First-principles data

Sr₂InTaO₆ (C2/m, monoclinic) (+3% biaxial (100) strain at constant perpendicular cell length) was studied in PET-OMat-S+D3(BJ) (machine-learned potential), where its strain energy Es equals 25.57 meV per atom and its mean in-plane stress σ∥ (positive = tensile) equals 9.248 GPa.